DFT results

crystal  space group  functional  calculated bandgap energy [eV]
orthorhombic Ni3PtPd2Au2  Fmm2  revPBE  0.0